First-principles data

cubic BaF2 (Fm-3m), La substituting for Ba, 1 in 8 by DFT-LDA (remark: doubtful) -> total spin magnetic moment of the cell 0.157 Bohr magnetons, largest local spin magnetic moment μ_spin 0.009 Bohr magnetons
monoclinic VReSi4 (vanadium rhenium silicide) (C2/m, monoclinic), (100) facet, 7.7 Å film by PET-OMat-S (machine-learned potential) -> E_surf 2.24 J/m2
monoclinic BiSbTe3 (P2/m, monoclinic) by PET-OMat-S+D3(BJ) (machine-learned potential) (remark: doubtful) -> ΔE_mix vs. R-3m Bi2Te3 and R-3m Sb2Te3 0.999 meV per atom
AlGa5Se3S3, two-dimensional crystal by r²SCAN (remark: doubtful) -> ionization potential 6.45 eV
rhombohedral In2GaAlO6 (indium gallium aluminum oxide) (R3, rhombohedral), cadmium-on-aluminum substitution, 1 in 4 by GGA-PBE -> total spin magnetic moment of the cell 1 Bohr magnetons, largest local spin magnetic moment μ_spin 0.114 Bohr magnetons
monoclinic PtPd2NiSiGe3 (Pm, monoclinic) by GGA-PBEsol -> theoretical electronic band gap 0.00 eV
NiAs-type NiSb, (10-10) facet, 3.4 Å film by GGA-PBE -> E_surf 0.77 J/m2
orthorhombic BaAg2SnS4 (barium silver tin sulfide) (I222, orthorhombic), (010) facet, 3.6 Å film by r²SCAN -> theoretical min. direct gap 2.410 eV
monoclinic Al6SbPAs4 (Cm, monoclinic) by GGA-PBE -> lattice parameter a 7.063 angstrom, b 12.26 angstrom, cell parameter along the c axis 4.087 angstrom, crystallographic density Dx 3.532 g/cc, ⟨dNN⟩ 2.461 angstrom, average distance from P to its 4 nearest neighbors 2.419 angstrom
Mg2ZnO3 (C2/m), Au substituting for Mg (site 1 of 2), 1 in 12 by GGA-PBEsol -> lattice parameter a 9.967 angstrom, b 2.988 angstrom, cell parameter along the c axis 8.746 angstrom, average of the 6 shortest interatomic distances from the doping site 2.279 angstrom, volume change per atom 2.941 %
In2SeS (Pmn21), (100) surface, 4.0 Å film by RPBE -> theoretical min. direct gap 1.487 eV
B2 AlFe, (110) facet, 6.0 Å film by GGA-PBEsol -> electronic density of states near the Fermi level (within about 0.2 eV) 1.266 states/eV per atom, spin polarisation near the Fermi level -69.81 %, largest local spin magnetic moment μ_spin 1.756 Bohr magnetons
monoclinic YScAlN3 (yttrium scandium aluminum nitride) (C2/m, monoclinic), (100) facet, 9.6 Å film by GGA-PBE -> ⟨dNN⟩ 2.031 angstrom, slab thickness d between the centres of the outermost atoms 9.179 angstrom, shortest interatomic contact 1.887 angstrom
monoclinic Ni3Sn2Sb2 (nickel tin antimonide) (C2/m, monoclinic), (001) facet, 15.3 Å film by GGA-PBEsol -> electronic density of states near the Fermi level (within about 0.2 eV) 0.509 states/eV per atom
tetragonal KFe2As2 (potassium iron arsenide) (I4/mmm, tetragonal), (101) facet, 7.2 Å film by GGA-PBE -> work function φ 3.92 eV
trigonal In2AlAsSb2 (P3m1, trigonal) by PET-MAD-S 1.6 (machine-learned potential) -> volume per atom 30.7 Å^3/atom